With r2SCAN+rVV10, we obtain for the chromium titanium sulfide CrTi₃S₈ in R3̄m an electron occupation of the 3d subshell per chromium atom of 4.7, an occupied Cr 3d band center relative to the Fermi level of -2.15 eV, an electron occupation of the 3d subshell per titanium atom of 2.6, an electron occupation of the 3p subshell per sulfur atom of 4.5 and an occupied S 3p band center relative to the Fermi level of -2.62 eV.
Calculations on Hf2Co2Al in Immm with DFT-r2SCAN yield an electron occupation of the 5d subshell per hafnium atom of 3.1, an occupied Hf 5d band center relative to the Fermi level of -2.47 eV, an electron occupation of the 3d subshell per cobalt atom of 7.9, an occupied Co 3d band center relative to the Fermi level of -1.92 eV, an electron occupation of the 3p subshell per aluminum atom of 2.4 and an occupied Al 3p band center relative to the Fermi level of -3.31 eV.
With DFT-r2SCAN, we obtain for Cs₃(B₁₂Cl₁₂)I in R3̄m an I NQCC (absolute value) of 68.3 MHz and a position of the highest-frequency peak in the iodine NQR spectrum of 20.5 MHz.
Calculations on the magnesium rhodium zinc silicide MgRh₄Zn₂Si in P4/mmm with DFT-r2SCAN yield an elastic tensor component C11 of 332 GPa, an elastic tensor component C12 of 122 GPa, an elastic tensor component C13 of 132 GPa, an elastic tensor component C33 of 276 GPa, an elastic tensor component C44 of 103 GPa and an elastic tensor component C66 of 89.6 GPa.
Calculations on the francium thallium arsenide FrTlAs in P1̄ with r2SCAN+rVV10 yield a D(EF) with spin-orbit interaction of 0.018 per eV per atom.
Calculations on intermetallic Sc₈RhPt₂ in C2/m with DFT-r2SCAN yield an interband imaginary permittivity ε″ at 0.5 eV of 43, an interband imaginary permittivity ε″ at 0.75 eV of 36, an interband imaginary permittivity ε″ at 1 eV of 30, an interband imaginary permittivity ε″ at 1.25 eV of 23, an interband imaginary permittivity ε″ at 1.5 eV of 22 and an interband imaginary permittivity ε″ at 2 eV of 16.
Calculations on Nb₄H₃S₈ in P6̄m2 with r2SCAN+rVV10 shifted to the HSE06 gap yield a calculated optical absorption onset relative to Eg of 0.08 eV, a direct optical absorption onset E_onset at 10 μm⁻¹ of 0.87 eV, a direct optical absorption coefficient α at λ = 589 nm of 3.6 per μm and an ideal PCE at 0.5 μm absorber thickness (direct transitions only) of 19.6 %.
Calculations on the rubidium strontium cadmium fluoride Rb₂SrCdF₆ in Fm3̄m with DFT-r2SCAN yield a calculated energy band gap of 5.5 eV.
Calculations on intermetallic Ru₅Al₆ in Immm with DFT-r2SCAN yield an avg. Bader charge (Ru) of -2.34 e and an avg. Bader charge (Al) of 1.95 e.
With r2SCAN+rVV10, we obtain for CsNaOsCl6 in C2 an energy above hull (E_hull) of 81 meV atom⁻¹, a cohesive energy per atom of 3.41 eV/atom, a theoretical density of 3.22 g/cm³ and a SOC-corrected formation energy of -1.378 eV/atom.
Calculations on intermetallic MnPd₁₂Cu₆ in R3̄ with DFT-r2SCAN yield a net magnetization of 0.0 μB/atom.
Calculations on intermetallic Sc₂CoAuGa₄ in Amm2 with DFT-r2SCAN yield a 3d-projected local density of states at the Fermi level per eV per scandium atom of 0.57, a 3d-projected local density of states at the Fermi level per eV per cobalt atom of 0.87, a 5d-projected local density of states at the Fermi level per eV per gold atom of 0.062, a 4s-projected local density of states at the Fermi level per eV per gallium atom of 0.018 and a 4p-projected local density of states at the Fermi level per eV per gallium atom of 0.20.